Computed values

At the DFT-r2SCAN level, Ti3V2Ge3 (space group #193) shows an elastic constant (C11) of 289 GPa, an elastic constant (C12) of 132 GPa, an elastic constant (C13) of 36.1 GPa, an elastic constant (C33) of 319 GPa and an elastic constant (C44) of 79.2 GPa.
According to DFT-r2SCAN, MgSiTeO6 (space group #163) has a gap slope with pressure of 35.7 meV/GPa, a calculated gap slope with log volume of -4.86 eV, a calculated least direct gap slope with log volume of -4.81 eV and a hydrostatic bulk modulus of 136 GPa.
At the DFT-r2SCAN level, Y5Sn3P (space group #193) shows a reflectance (450 nm) of 45 %, a reflectance (550 nm) of 47 %, a reflectance (633 nm) of 49 % and a reflectance (650 nm) of 48 %.
At the DFT-r2SCAN level, Pd2PtSn8 (space group #2) shows an electrons per atom (filled shells, Sn 5p) of 2.4 and a band centre from the Fermi level (filled shells, Sn 5p) of -3.18 eV.
According to r2SCAN+U+rVV10, Cs2MgVCl6 (space group #164) has a distance to the next valence band of its spin of 0.00 eV.
According to DFT-r2SCAN, La2MgRh3Sb4 (space group P-4m2) has a volume of 22.7 Å³ per atom.
According to DFT-r2SCAN, Li5TcO5 (space group #12) has an electron density of states mass of 2.5 m_e, an effective density of conduction states at 300 K of 1e+20 per cm³, a distance to the next conduction band of its spin of 0.80 eV, a hole mass of 4.7 m_e, a hole density of states mass of 9.9 m_e and an effective density of valence states at 300 K of 7.9e+20 per cm³.
At the r2SCAN+rVV10 level, Ba2GaN (space group #62) shows an electrons per atom (filled shells, Ba 5p) of 5.9, a band centre from the Fermi level (filled shells, Ba 5p) of -13.68 eV, an electrons per atom (filled shells, Ga 4s) of 1.5, a band centre from the Fermi level (filled shells, Ga 4s) of -5.48 eV, an electrons per atom (filled shells, Ga 4p) of 2.2 and a band centre from the Fermi level (filled shells, Ga 4p) of -1.47 eV.
At the DFT-r2SCAN level, Sr2TiGeO6 (space group Fm-3m) shows a gap slope with pressure of 19.6 meV/GPa, a calculated gap slope with log volume of -3.80 eV, a calculated least direct gap slope with log volume of -3.80 eV and a hydrostatic bulk modulus of 194 GPa.
At the DFT-r2SCAN level, Y2PtAu3Al4 (space group #115) shows an interband ε2 (3 eV) of 8.3 and an interband ε2 (5 eV) of 7.3.
At the DFT-r2SCAN level, ZrTa2Ru3 (space group #123) shows a volume of 16.4 Å³ per atom.
At the DFT-HSE06 level, AcMo(BO3)2 (space group #148) shows a sizes of the largest moments within atomic spheres (Mo) of 1.79 μB.
At the DFT-r2SCAN level, YAuIn (space group #189) shows a formation energy of -0.87 eV per atom.
According to DFT-r2SCAN, CsRbSeO3 (space group #164) has an electron mass (in the ab plane) of 1.7 m_e and an electron mass (along c) of 3.0 m_e.
At the r2SCAN+U shifted to the HSE06 gap level, SrFeCr2O8 (space group #12) shows a refractive index at 589 nm (nearly perpendicular to the ac plane) of 1.44, a refractive index at 589 nm (at 37° from c) of 1.56 and a refractive index at 589 nm (at 38° from a) of 2.25.
According to DFT-r2SCAN, K2Al2Sb2O7 (space group #164) has an electrons per atom (filled shells, K 3p) of 6.0, a band centre from the valence band top (filled shells, K 3p) of -11.67 eV, an electrons per atom (filled shells, Al 3p) of 0.7, a band centre from the valence band top (filled shells, Al 3p) of -3.05 eV, an electrons per atom (filled shells, Sb 5s) of 1.4 and a band centre from the valence band top (filled shells, Sb 5s) of -5.68 eV.